O7 Tl4 V2(10-10) surface in P-3m1, film thickness 5.3 Å
functional: r2SCAN meta-GGA
surface energy σ: 0.28 J m⁻²

Ag1 Cu1 Hg1 I4 in P222
functional: HSE06 hybrid DFT
theoretical occupied-unoccupied gap: 1.661 eV

C1 Ge2 Si2 Sn1(100) surface in I-4m2, film thickness 3.7 Å
functional: WC
remark: doubtful
DOS within ~0.2 eV of EF: 0.089 states/eV per atom

InPbTe2 in P4/mmm, (110) surface, 9.5 Å film
functional: DFT (PBEsol)
mean nearest-neighbour distance: 3.085 Å
film thickness measured between the outermost atomic centers: 6.584 Å
shortest interatomic distance: 2.981 Å

Au1 Ca6 Mg1(010) surface in C2/m, film thickness 8.7 Å
functional: DFT (PBEsol)
DOS within ~0.2 eV of EF: 1.003 states/eV per atom

YInN2 in P4/mmm, (110) surface, 9.6 Å film
functional: DFT (PBE)
mean nearest-neighbour distance: 2.338 Å
film thickness measured between the outermost atomic centers: 7.228 Å
shortest interatomic distance: 2.303 Å

NbMoSe4 in P-3m1, neutral H interstitial, 36-atom cell, from the pure elements
functional: PET-OMat-S (machine-learned potential)
remark: doubtful: it includes the strain energy of another functional's geometry
energy of formation: 0.59 eV

GaCl2 in Pnna, (001) surface, 4.7 Å film
functional: WC
EA: 2.50 eV